Computed values

A Cl interstitial (Cl_i) in MoSi2 (I4/mmm, tetragonal) (another low-energy configuration, substitutional Cl on the Si sublattice with the ejected Si left off-lattice, Cl with 5 Mo and 5 Si neighbors and 0.22 Å from the closest Si site of the perfect crystal) was studied in PBEsol on rescaled r2SCAN geometries (remark: not checked against measurements), where its relative energy (above r2SCAN's most stable site, which has Cl next to 2 Mo and 6 Si; without zero-point energy) equals 0.48 eV.
Interstitial F in ZrC (Fm-3m) (another low site, F takes a site of C and pushes that atom out, F next to 6 Zr and 1 C, host C displaced off the lattice sites, 0.21 Å from the nearest ideal C site) was studied in r2SCAN+rVV10 on rescaled r2SCAN geometries (remark: not checked against measurements), where its relative energy (above r2SCAN's most stable site, which has F next to 6 Zr and 1 C, host C displaced off the lattice sites; without zero-point energy) equals 0.17 eV.